Calculated properties

With TASK, we obtain for defect complex of an oxygen vacancy and an added hydrogen atom near the a-Al2O3/a-InGaZn4O7 heterointerface (within non-crystalline InGaZn4O7, 1.0 Å from interface no. 1) (remark: one site in one model; the passivant doesn't stay bonded at the defect; includes a wider rearrangement of the stack; its depth differs with its charge; the same calculation in HSE06 missed its lab check) an E_t − E_v (+3/+1), a-InGaZn4O7 of 1.24 eV.
With TASK, we obtain for defect complex of an oxygen vacancy and an added hydrogen atom near the a-HfO2/a-InGaZn4O7 heterointerface (within non-crystalline InGaZn4O7, 0.6 Å from interface no. 1) (remark: one site in one model; a metastable level in HSE06; the glass itself may hold the carrier; the passivant doesn't stay bonded at the defect; includes a wider rearrangement of the stack; its depth differs with its charge; the same calculation in HSE06 missed its lab check) an E_t − E_v (+2/+1), a-InGaZn4O7 of 0.30 eV.